Q: What does r²SCAN+rVV10 give for the reaction O-H* + Cu(dmap)2 → O-Cu(dmap)* + Hdmap (first ligand exchange; dmap = 1-dimethylamino-2-propoxo) on monoclinic HfO2(-111) ALD starting surface with 2.3 terminal hydroxyls and 2.3 bridging hydroxyls (OH) per nm² (1.31 nm² cell)?
A: The net Bader charge of the reacting H atom at the saddle point is 0.62 e, the net Bader charge of the reacting Cu atom at the saddle point is 1.12 e and the net Bader charge of the reacting N atom at the saddle point is -1.04 e.

Task: estimate the r²SCAN+rVV10 result for the etch step *AsH2 + *AsH → *As + AsH3(g) (AsH3 forming from AsH2 and a neighbouring AsH; once the site has reacted with 3 HBr) on bare InAs(110) (1.57 nm² cell).
Answer: Bader charge of the reacting H at the TS -0.05 e

Task: estimate the r²SCAN+rVV10 result for the reaction N-H* + Sn(NMe2)4 → N-Sn(NMe2)3* + HNMe2 (first ligand exchange) on TiN(111) capped by a complete NH layer occupying the next N layer's sites (0.93 nm² cell) (remark: a structure isn't fully relaxed; the saddle covers only part of the step).
Answer: net Bader charge of the reacting H atom at the saddle point 0.50 e and net Bader charge of the reacting Sn atom at the saddle point 1.86 e

Q: What does r²SCAN+rVV10 give for the reaction N-H* + InEt3 → N-InEt2* + C2H6 (first ligand exchange) on β-Si3N4(0001) terminated with 6.0 NH2 and 6.0 NH groups per nm² (1.50 nm² cell) (remark: charges from the smooth valence density)?
A: The q_Bader(reacting H) at the TS is 0.36 e, the q_Bader(reacting In) at the TS is 1.29 e and the q_Bader(reacting C) at the TS is -0.35 e.

Task: estimate the r²SCAN+rVV10 result for the reaction CH3* + H* → CH4(g) (recombinative desorption) at the two atoms of one dimer (C-CH3 and C-H) on diamond(001)-2×1 with the rest of the surface covered by H (1.01 nm² cell) (remark: the saddle covers only part of the step).
Answer: net Bader charge of the reacting H atom at the saddle point 0.13 e